Simulation summary

Calculations on inverse perovskite Ca₃PbO with revPBE+D3(BJ) yield a largest normal-mode wavenumber at the simulation cell's Brillouin-zone center of 298.9 1/cm.
With MACE-MPA-0+D3(BJ) (machine-learned potential), we obtain for ordered Ba₀.₅Sr₀.₅ZrO₃ (space group I4̄2m, #121) a largest normal-mode wavenumber at the simulation cell's Brillouin-zone center of 762.6 1/cm.
With DFT-PBEsol, we obtain for AgGaSeS (space group I212121) a largest normal-mode wavenumber at the simulation cell's Brillouin-zone center of 343.9 1/cm and an energy of mixing ΔE_mix (reference states: AgGaS₂ and AgGaSe₂, both in space group I4̄2d) of 4.037 meV per atom.
Calculations on Hf₆ZrSnO₁₆ (space group Amm2, #38) with MACE-MPA-0 (machine-learned potential) yield a largest normal-mode wavenumber at the simulation cell's Brillouin-zone center of 715.1 1/cm.
With PET-OMAD-S (machine-learned potential), we obtain for ordered In₀.₂₅Al₀.₇₅As₀.₅P₀.₅ (space group C2, #5) a largest normal-mode wavenumber at the simulation cell's Brillouin-zone center of 424.6 1/cm and an energy of mixing ΔE_mix (reference states: InAl₃P₄ and InAl₃As₄, both in space group I4̄2m) of 0.865 meV per atom.
With DFT-PBE, we obtain for ordered Al₀.₇₅Ga₀.₂₅P (space group P4̄3m, #215) a largest normal-mode wavenumber at the simulation cell's Brillouin-zone center of 425.1 1/cm and an energy of mixing ΔE_mix (reference states: GaP and AlP, both in space group F4̄3m) of 2.252 meV per atom.
With PET-MAD-S 1.6 (machine-learned potential), we obtain for CuAu-ordered GaAs₀.₅Sb₀.₅ (space group P4̄m2, #115) a largest normal-mode wavenumber at the simulation cell's Brillouin-zone center of 245.1 1/cm.
Calculations on Hf2ZrTiO8 (space group P1) with DFT-PBEsol yield a largest normal-mode wavenumber at the simulation cell's Brillouin-zone center of 769.3 1/cm and an energy of mixing ΔE_mix (reference states: HfTiO₄ and HfZrO₄, both in space group P21) of 2.627 meV per atom.
Calculations on KNaTe (space group F-43m) with SevenNet-0+D3(BJ) (machine-learned potential) yield a largest normal-mode wavenumber at the simulation cell's Brillouin-zone center of 154.2 1/cm.
Calculations on KAu₄Ge₂ (space group I4/mcm, #140) with PET-OMAD-S (machine-learned potential) yield a largest normal-mode wavenumber at the simulation cell's Brillouin-zone center of 182.9 1/cm.
With PW91, we obtain for CaAg₃ (space group Pm3̄m, #221) a largest normal-mode wavenumber at the simulation cell's Brillouin-zone center of 186.7 1/cm and a ΔH_mix from the Fm3̄m end members Ca and Ag of -167.8 meV per atom.
With SevenNet-l3i5 (machine-learned potential), we obtain for Pb2SeSO6 (space group Pm) a largest normal-mode wavenumber at the simulation cell's Brillouin-zone center of 878.5 1/cm and an energy of mixing ΔE_mix (reference states: PbSO₃ and PbSeO₃, both in space group P21/m) of 1.511 meV per atom.
Calculations on ordered In₀.₅Al₀.₅N (space group P3m1, #156) with DFT-r2SCAN yield a largest normal-mode wavenumber at the simulation cell's Brillouin-zone center of 723.8 1/cm.
With DFT-PBE, we obtain for BaPbTi2O6 (space group R3m) a largest normal-mode wavenumber at the simulation cell's Brillouin-zone center of 759.9 1/cm.
Calculations on ordered Cs₀.₂₅Na₀.₇₅ (space group P4/mmm, #123) with MACE-MPA-0 (machine-learned potential) yield a largest normal-mode wavenumber at the simulation cell's Brillouin-zone center of 95.61 1/cm.
Calculations on Si₄GeC₃ (space group P4̄3m, #215) with DFT-PBE yield a largest normal-mode wavenumber at the simulation cell's Brillouin-zone center of 639.6 1/cm and an energy of mixing ΔE_mix (reference states: SiGe and SiC, both in space group F4̄3m) of 403.1 meV per atom.
With MACE-MPA-0 (machine-learned potential), we obtain for Fe₇Co₅NiPt (space group Amm2, #38) a largest normal-mode wavenumber at the simulation cell's Brillouin-zone center of 293.9 1/cm.